First-principles data

crystal, symmetry, system, method, atomic volume [Å3/atom]
monoclinic ordered Ta0.3Nb0.7, C2/m, +0.5% isotropic strain within the (010) plane, r2SCAN meta-GGA, 18
tetragonal Pt2Pd3, I4/mmm, -, OFR2, 15